DFT results

## YBi7Mo4O24 (P1), (110) surface
r2SCAN meta-GGA results
surface energy: 0.6 J/m2

## Mo6PbO12(02-21) slab (R-3)
r2SCAN meta-GGA results
surface energy: 1.0 J/m2

## ZnGa2GeN4 (Pmn21), (120) surface
r2SCAN meta-GGA results
surface energy: 1.8 J/m2

## La2TlI2(0001) slab (P-3m1)
r2SCAN+rVV10 results
surface energy: 0.1 J/m2

## YGe2Si6O(10-14) slab (R-3m)
r2SCAN meta-GGA results
remark: perhaps lowered by a distortion
surface energy: 1.6 J/m2

## Ta3Hg2Se6(0001) slab (P3m1)
r2SCAN+rVV10 results
surface energy: 0.2 J/m2

## AgHfMgB3(0001) slab (P-3m1)
r2SCAN meta-GGA results
surface energy: 0.9 J/m2

## InAlSb2 (I-42d), (110) surface
r2SCAN+rVV10 results
surface energy: 0.6 J/m2

## Be2PCl(100) slab (I-42d)
r2SCAN meta-GGA results
surface energy: 0.6 J/m2

## InNb6Sb(110) slab (Pm-3)
r2SCAN meta-GGA results
surface energy: 2.1 J/m2

## TaNb2Mo3 (P-3m1), (10-14) surface
r2SCAN meta-GGA results
surface energy: 3.1 J/m2

## InSb3O6(201) slab (Ia-3)
r2SCAN+rVV10 results
remark: perhaps lowered by a distortion
surface energy: 0.1 J/m2

## Co3Mn10N13 (C2/m), (20-1) surface
r2SCAN meta-GGA results
surface energy: 1.2 J/m2

## Mo2Ti(10-10) slab (P-3m1)
r2SCAN meta-GGA results
surface energy: 2.9 J/m2

## RaPrCuS3 (Cmcm), (010) surface
r2SCAN+rVV10 results
surface energy: 0.9 J/m2

## NiPtS2 (P42/m), (101) surface, no spin
r2SCAN meta-GGA results
surface energy: 0.9 J/m2